monoclinic Au8Zn2In in C2/m by HSE => near-Fermi-level density of states (DOS, window half-width ≈ 0.4 eV) 0.235 states/eV per atom
trigonal Ba2MnO3 in P-3m1 by PBEsol+U => net magnetization 0.8 Bohr magnetons per atom